First-principles data

PbSnTe$_2$ [R$\bar{3}$m, no. 166]
functional: HSE06 with spin-orbit coupling
calculated bandgap energy: 0.1 eV

Nb$_4$O$_5$ [P4$_2$/nmc, no. 137], (2 0 1) slab
functional: r²SCAN+rVV10
ionisation energy: 4.0 eV

dicesium telluride [Pnma, no. 62]
functional: HSE06+D3
total magnetic moment per atom: 0.0 μB/atom

Ni$_3$Cu [Pm$\bar{3}$m, no. 221]
functional: r²SCAN
volume: 11 Å3/atom

NiGa$_3$ [P$\bar{3}$m1, no. 164]
functional: r²SCAN
formation energy from the elements: -0.2 eV atom⁻¹

La$_3$CBi [Pm$\bar{3}$m, no. 221]
functional: r²SCAN+rVV10
total magnetic moment per atom: 0.0 μB/atom

Ni$_2$Sn [P4/nmm, no. 129]
functional: r²SCAN
density: 9.21 g/cm3
decomposition energy (negative if stable): 91 meV/atom

Cs$_3$Pd$_6$Se$_8$ [Amm2, no. 38]
functional: r²SCAN
formation energy from the elements: -0.7 eV atom⁻¹

Ca$_3$Zn$_2$Ge$_3$ [Cmcm, no. 63]
functional: r²SCAN
total magnetic moment per atom: 0.0 μB/atom

NaV3N4 [P-3m1]
functional: r²SCAN
formation energy from the elements: -0.9 eV atom⁻¹

MgHf$_4$Nb$_6$Sn$_4$C$_8$ [P2/m, no. 10]
functional: r²SCAN
formation energy from the elements: -0.7 eV atom⁻¹

Co$_2$SiN$_3$ [Cmc2$_1$, no. 36]
functional: r²SCAN
bulk modulus B$_0$: 195 GPa

Zn$_4$TiGe$_2$SiN$_8$ [P2$_1$, no. 4]
functional: r²SCAN
total magnetic moment per atom: 0.0 μB/atom

NaBa$_2$OsO$_6$ [Fm$\bar{3}$m, no. 225]
functional: HSE
calculated smallest direct gap: 1.18 eV

GdTiTaO6 [P21/c]
functional: r²SCAN
decomposition energy (negative if stable): 9 meV/atom

Th$_2$CdZnAs$_2$N$_2$ [R3m, no. 160]
functional: r²SCAN+rVV10
density: 8.55 g/cm3
decomposition energy (negative if stable): 33 meV/atom
cohesive energy (E$_{coh}$): 5.20 eV atom⁻¹